First-principles data

Formula  Case  Method  Remark  Internuclear distance r between the attacked silicon and the leaving carbon [Å]  Distance of the molecule's fluorine atom from the attacked silicon atom [Å]  Distance between the attacking molecule's fluorine and the transferring hydrogen [Å]  Internuclear distance r from the migrating H to the leaving-group C [Å]
a-SiCN:H with 39 at.% H (modeled as Si36N22C28H54)  reaction Si-C + HF → Si-F + H-C of one molecule with one Si-C bond, at one 1.89 Å bond picked for a low product, with the attacked Si bonded to 1 H, 1 N and 2 C, and the leaving C to 1 H and 3 Si at angles of 90°, 110° and 146° to the bond, in the product  r2SCAN+rVV10  the glass is a bond-switching model  3.70  1.62  3.40  1.10